First-principles data

## reaction of InCl3 with HCOOH to form In(HCOO)Cl2 and HCl in the gas phase
ωB97X-D3(BJ) results
new In–O bond length in the first product: 2.18 Å
Mayer bond order between the newly bonded In and O atoms in the first product: 0.98
In Hirshfeld charge (first product): 0.70 e
H-Cl bond length in the second product (bond formed by the reaction): 1.28 Å
MBO(H–Cl) for the new bond in the second product: 0.99